First-principles data

## CoGeS₃ in C222₁
HSE06 results
theoretical least direct gap: 2.89 eV

## NiCO3 in P6322
HSE06 results
magnetic moment: 0.40 μB per atom

## YAl₃Se₆ in P2₁/c
r2SCAN+rVV10 results
volume: 24.8 Å³ per atom

## CuInZrTe₄ in Cmcm
r2SCAN+rVV10 results
density: 6.10 g/cm³
energy above competing phases: 126 meV/atom
cohesive energy: 3.77 eV/atom
states at Fermi level: 0.20 per eV per atom

## Ca₃Ni₅ in P6₃/mmc
r²SCAN results
largest atomic moment: 0.29 μB
magnetisation: 0.08 T
size of the spin polarisation at Fermi level: 54 %
lead of parallel spins over the best other order: 8 meV per magnetic atom

## MnGa₄ in Im3̄m, (321)-oriented surface
r²SCAN results
surface energy: 1.15 J/m²

## AuGaSiF₆ in P3
r²SCAN results
largest atomic moment: 0.06 μB
size of the spin polarisation at Fermi level: 42 %

## SnIrTeSe₆ in P3̄1c
r2SCAN+rVV10 results
volume: 24.3 Å³ per atom

## ThCo3 in Cmcm, (010) surface
r²SCAN results
work function: 2.29 eV

## Cu₄ZrO₄ in P1̄
r²SCAN results
volume: 11.1 Å³ per atom

## Zr₂Co₂In in P4/mbm, (111)-oriented surface
r²SCAN results
surface energy: 1.88 J/m²

## SrZnTeO5 in C2/c
r2SCANh results
theoretical band gap: 3.51 eV

## LiCaP in P6̄2m
r²SCAN results
magnetic moment: 0.00 μB per atom

## Co₈Ge in R3̄
r²SCAN results
formation energy: 0.01 eV per atom

## NiMnS₂ in P3m1
r2SCAN+rVV10 results
magnetic moment: 0.00 μB per atom

## SrTeF₆ in P1̄
r²SCAN results
magnetic moment: 0.00 μB per atom

## NbVS₄ in Pmmn
r2SCAN+rVV10 results
theoretical band gap: 0.00 eV

## KFeH4P4O14 in P-1
r2SCAN+U+rVV10 results
gain of the lowest order found, collinear or not, over the try's own: 0.0 meV per magnetic atom
gain of a non-collinear order with the crystal held: 0.0 meV per magnetic atom
gain of a non-collinear order over the lowest collinear one: 0.0 meV per magnetic atom
gain of a non-coplanar order over the lowest flat or collinear one: 0.0 meV per magnetic atom
lead of the lowest order, collinear or not, over parallel spins: 2 meV per magnetic atom
magnetisation with spins free to turn: 0.00 T

## K2Nd2Sb2O in I4/mmm
r²SCAN results
remark: 4f moments left out
magnetic moment: 0.00 μB per atom

## Ba₂Co₃O₆(O₂) in I4̄2m
HSE06 results
formation energy: -1.66 eV per atom

## SrGa2BiAs in P2/m
r2SCAN+rVV10 results
formation energy: -0.55 eV per atom

## Sc3AsO6 in P21/c
r2SCAN+rVV10 results
magnetic moment: 0.00 μB per atom

## ZrB₈ in P3̄m1
r²SCAN results
density: 3.74 g/cm³
energy above competing phases: 187 meV/atom
cohesive energy: 6.30 eV/atom
states at Fermi level: 0.14 per eV per atom

## AuInHfO₅ in P42₁2
r2SCAN+rVV10 results
density: 10.45 g/cm³
energy above competing phases: 106 meV/atom
cohesive energy: 5.43 eV/atom